Simulation summary

1. fluorite-type strontium chloride [Fm-3m], (111)-oriented surface, 4.0 Å film: r²SCAN+rVV10+SOC surface formation energy 0.30 J/m²
2. rhombohedral gallium aluminum nitride GaAlN2 [R3m]: PBEsol computed width of the largest electronic gap close to E_F 2.642 eV, computed highest occupied to lowest unoccupied eigenvalue gap 2.642 eV
3. monoclinic niobium tungsten sulfide NbWS4 [Pm], freestanding sheet, 2 layers: PBE+D3(BJ) work function 5.95 eV
4. rock-salt lutetium monosulfide [Fm-3m], (110)-oriented surface, 7.5 Å film: PBEsol ⟨d_NN⟩ 2.612 angstrom, vertical distance between the film's topmost and bottommost nuclei 5.792 angstrom, shortest nearest-neighbor distance 2.564 angstrom
5. Zr2CS MAX phase [P63/mmc], P substituting for S, 1 in 8: PBEsol (remark: doubtful) ΔE_sub 1.10 eV
6. monoclinic SnSSe [C2/m], freestanding sheet, 2 layers: rev-vdW-DF2 EA 5.50 eV
7. GaAlSb2 [P-4m2]: HSE06@PBE computed width of the largest electronic gap close to E_F 1.360 eV, computed highest occupied to lowest unoccupied eigenvalue gap 1.360 eV
8. tetragonal indium aluminum arsenide In2AlAs3 [I-4m2]: PBE a 4.253 angstrom, lattice parameter c 18.10 angstrom
9. HfSnS2Se2 [P2/m], sheet, 3 layers: PBE+D3(BJ) energy of cleavage 0.38 J/m²
10. inverse Heusler RuMn2Si: vdW-DF (remark: doubtful) net magnetic moment μ 0.50 Bohr magnetons per atom
11. orthorhombic magnesium indium aluminum oxide MgInAlO4 [Imma], V(In)[0] defect, 28-atom cell, from the pure elements: PBEsol E_form 8.08 eV
12. rhombohedral hafnium zirconium nitride HfZr4N5 [R-3m]: PET-MAD-S 1.6 (machine-learned potential) formation energy per atom -1.97 eV atom⁻¹
13. monoclinic cesium tetrachloromercurate [P21]: r2SCAN (remark: doubtful) directionally averaged hole effective mass (harmonic mean) 1.455 m_e
14. rhombohedral InBP2 [R3m]: PBE a 3.681 angstrom, lattice parameter c 18.91 angstrom, crystal density 4.210 g/cm^3, ⟨d_NN⟩ 2.136 angstrom, shortest nearest-neighbor distance 1.943 angstrom
15. orthorhombic intermetallic MgInPt2Zn2 [Imm2]: PBE average DOS within approximately ±0.4 eV of the Fermi level 0.286 states/eV per atom
16. monoclinic Mo4Se3Te5 [Pm]: r²SCAN+rVV10 (remark: doubtful: it includes the strain energy of another functional's geometry) formation energy per atom -0.37 eV atom⁻¹